Calculated properties

We ran PBE0-D3(BJ)/SMD//B3LYP-D4 on the hydrolytic cleavage of the Ge–O bond in aqueous GeH3-OH (associative reaction in pure water with 3 more waters included explicitly) (remark: this method missed its lab check) and found that its free energy of the pre-reaction complex with respect to the isolated reactants at 25 °C is 10.1 kJ/mol, its ΔGIM relative to the sum of the isolated reactants (adduct intermediate, T = 25 °C) is 90.0 kJ/mol, its ΔG‡ of TS2 (Ge–O scission with 2 H transfers, 25 °C) measured from the separated reactants is 91.6 kJ/mol and its Gibbs free energy of the product complex relative to the separated reactants at 25 °C is 8.2 kJ/mol.

When the Si(OH)3-NHSiH3 + H3O⁺ acid hydrolysis reaction in water (Si–N cleavage, silicon nitride cluster model) (microsolvated by 4 extra waters, 1 mol/L etchant, associative route) is calculated with PBE0-D3(BJ)/SMD//B3LYP-D4 (remark: this method missed its lab check), the free energy of the pre-reaction complex with respect to the isolated reactants at 25 °C is 13.5 kJ/mol, the ΔG‡(TS1) vs. separated reactants (Si–O formation, 25 °C) is 35.5 kJ/mol, the Gibbs energy change from the separated reactants to the first intermediate (adduct) at 25 °C is 12.7 kJ/mol, the ΔG(IM2) relative to isolated reactants (adduct, T = 25 °C) is 26.4 kJ/mol, the ΔG‡ for Si-N bond cleavage via TS3 measured from the separated reactants at 25 °C is 31.5 kJ/mol and the Gibbs free energy of the product complex relative to the separated reactants at 25 °C is -36.4 kJ/mol.

We ran ωB97M-V/SMD//B3LYP-D4 on OH⁻/N(CH3)4⁺ attack on the Si–N bond of Si(OSiH3)2(NH2)–NHSiH3 (SiON cluster model) in water (3 extra explicit H2O, [preassociated etchant] = 1 M, associative mechanism) (remark: this method missed its lab check) and found that its free energy of the pre-reaction complex with respect to the isolated reactants at 25 °C is 31.1 kJ/mol, its ΔG‡(TS1) vs. separated reactants (Si–O formation, 25 °C) is 43.7 kJ/mol, its ΔGIM relative to the sum of the isolated reactants (adduct intermediate, T = 25 °C) is -1.9 kJ/mol, its ΔG‡ of TS2 (Si–N scission with 2 H transfers, 25 °C) measured from the separated reactants is 32.9 kJ/mol and its Gibbs free energy of the product complex relative to the separated reactants at 25 °C is -41.1 kJ/mol.

When acid hydrolysis of the Si–O bond in the SiO2 cluster model Si(OSiH3)(OH)2-OH by aqueous H3O⁺ (microsolvated by 3 extra waters, 1 mol/L etchant, associative route) is calculated with LC-ωPBE-D3(BJ)/SMD//B3LYP-D4 (remark: this method missed its lab check; probably too high, as the hydronium must stay beside the bond), the free energy of the pre-reaction complex with respect to the isolated reactants at 25 °C is 29.7 kJ/mol, the Gibbs free energy of the first transition state (Si-O bond formation and H transfer) relative to the separated reactants at 25 °C is 70.9 kJ/mol, the ΔGIM relative to the sum of the isolated reactants (adduct intermediate, T = 25 °C) is 60.9 kJ/mol, the G_rel of transition state 2 (H transfer and Si–O bond rupture, 25 °C, zero at the isolated reactants) is 72.7 kJ/mol and the Gibbs free energy of the product complex relative to the separated reactants at 25 °C is 31.2 kJ/mol.

When the aqueous-phase hydrolysis of the Si-O linkage by H3O⁺ in the Si(CH3)F2-OSiH3 cluster representing a low-κ organosilicate dielectric (microsolvated by 3 extra waters, 1 mol/L etchant, associative route) is calculated with DLPNO-CCSD(T)/CBS//B3LYP-D4 plus ωB97M-V/SMD solvation (remark: this method missed its lab check; probably too high, as the hydronium must stay beside the bond), the free energy of the pre-reaction complex with respect to the isolated reactants at 25 °C is 41.4 kJ/mol, the Gibbs energy change from the separated reactants to the first intermediate (adduct) at 25 °C is 89.8 kJ/mol, the G_rel of the 2nd TS (H transfer, 25 °C, reference: reactants at infinite separation) is 105.8 kJ/mol, the ΔG(IM2) relative to isolated reactants (adduct, T = 25 °C) is 94.4 kJ/mol and the Gibbs free energy of the product complex relative to the separated reactants at 25 °C is 62.8 kJ/mol.

When the aqueous cleavage of the Al-N bond of AlCl2(H2O)-NHAl(OH)2(H2O) (a cluster model of AlN) by HF2⁻ (3 further explicit waters, etchant at 1 mol/L, a path on which the metal first binds the new group) is calculated with ωB97M-V/SMD//B3LYP-D4 (remark: this method missed its lab check; includes the metal's uptake of water; the metal may hold too few waters; forms with a further bridge, which can be much lower, were left out), the free energy of the pre-reaction complex with respect to the isolated reactants at 25 °C is -19.6 kJ/mol, the ΔG‡(TS1) vs. separated reactants (Al–F formation, 25 °C) is 1.1 kJ/mol, the Gibbs energy change at 25 °C from the separated reactants to the first intermediate (bond uncleaved, metal bearing a new group other than water) is -42.6 kJ/mol, the ΔG(TS2) vs. separated reactants (Al–F formation, 2 H transfers, 25 °C) is -15.1 kJ/mol, the ΔG(separated reactants → Int2) at 25 °C, with the bond still intact and a new ligand other than water on the metal is -69.3 kJ/mol and the ΔG‡ for Al-N bond cleavage via TS3 measured from the separated reactants at 25 °C is -25.6 kJ/mol.

When the aqueous cleavage of the Si-H bond of Si-H on the dimer of a nine-atom cage cut from Si(100) and capped with H (a cluster model of silicon) by water (helped by NH3) (3 further explicit waters, etchant at 1 mol/L, associative path) is calculated with LC-ωPBE-D3(BJ)/SMD//B3LYP-D4 (remark: this method missed its lab check), the free energy of the pre-reaction complex with respect to the isolated reactants at 25 °C is 28.6 kJ/mol, the Gibbs free energy of the first transition state (Si-O bond formation and H transfer) relative to the separated reactants at 25 °C is 78.0 kJ/mol, the ΔGIM relative to the sum of the isolated reactants (adduct intermediate, T = 25 °C) is 71.4 kJ/mol, the free-energy change at 25 °C on going from the separated reactants to the second transition state (in which Si–H breaks and 2 H transfers occur) is 108.5 kJ/mol and the Gibbs free energy of the product complex relative to the separated reactants at 25 °C is -23.4 kJ/mol.

We ran ωB97M-V/SMD//B3LYP-D4 on the aqueous reaction between the HF2⁻ anion and SiF3-CH2Si(OH)3 (a cluster analogue of SiC or SiCO) that breaks the Si–C linkage (microsolvated by 3 extra waters, 1 mol/L etchant, associative route) (remark: this method missed its lab check) and found that its free energy of the pre-reaction complex with respect to the isolated reactants at 25 °C is 7.3 kJ/mol, its Gibbs free energy of the first transition state (Si-F bond formation and H transfer) relative to the separated reactants at 25 °C is 13.2 kJ/mol, its Gibbs energy change from the separated reactants to the first intermediate (adduct) at 25 °C is -11.5 kJ/mol, its Gibbs energy change from the separated reactants to transition state 2 (formation of the Si–F bond accompanied by hydrogen transfer) at 25 °C is 25.5 kJ/mol, its ΔG(IM2) relative to isolated reactants (adduct, T = 25 °C) is 8.1 kJ/mol and its Gibbs energy of the third transition state relative to the separated reactants (Si-C breaks and 3 H transfers, 25 °C) is 92.9 kJ/mol.